DFT results

zinc-blende GaAs [F-43m], C on As's site next to Ga on As's site, charge -1
functional: r2SCAN meta-GGA
Ga Bader charge (one atom, 4.2 Å from the defect center): 0.44 e
mean Bader charge on 2 As atoms at 4.5 Å from the defect centre: -0.67 e
mean Bader charge on 4 As atoms at 5.2 Å from the defect centre: -0.67 e
As Bader charge (one atom, 5.3 Å from the defect center): -0.68 e
mean Bader charge on 2 As atoms at 6.0 Å from the defect centre: -0.67 e

GaN(0001) with 0.75 ML OH and 0.25 ML H2O together capping every top Ga atom, surface Ga atom (bonded to 3 N, and to Cl of the adsorbate; 1.9 Å below the adsorbate-free surface's top heavy atom) beside reacted SiMe3Cl (split into C3H10OSi (with OH from the slab, with no bond to the surface) and Cl (on Ga)), coverage 0.95 per nm²
functional: r²SCAN on r²SCAN+rVV10 geometries
remark: the slab has an unscreened polarization field; the surface is metastable, as it has a lower form; other products may be lower
Q_Bader of Ga (ground state): 1.61 e
q_Bader(Ga) with the core hole (hole charge included): 1.93 e